DFT results

At the r2SCAN meta-GGA level, hexagonal LaMgPd (#189) shows a crystallographic density Dx of 6.21 g/cm3, an energy above the convex hull of competing phases of -9 meV per atom, an atomisation energy per atom of 3.91 eV/atom and a density of states at the Fermi level of 0.72 per eV per atom.

According to r2SCAN+rVV10, rhombohedral AlSiSe (#166) has a crystallographic density Dx of 3.17 g/cm3 and an atomisation energy per atom of 4.32 eV/atom.

At the DFT (PBEsol) level, Li2CdAl (F-43m) shows a crystallographic density Dx of 3.85 g/cm3 and a density of states at the Fermi level of 0.25 per eV per atom.

According to DFT (PBEsol), PbClF (F-43m) has a crystallographic density Dx of 6.33 g/cm3. As measured, PbClF (matlockite, P4/nmm) has a density of 7.12 g/cm³ (measured specific gravity).